First-principles data

With B3LYP, we obtain for Al₄P₃Bi [Amm2, orthorhombic] a theoretical band gap of 1.06 eV.